Calculated properties

EuMnSbF (space group Pmmn) | r2SCAN | magnetization M: 0.00 Bohr magnetons per atom
Cu2CdVS2Se2 (space group Fmm2), at the lattice parameters of Cu2CdSnS2Se2 | LDA | magnetization M: 0.12 Bohr magnetons per atom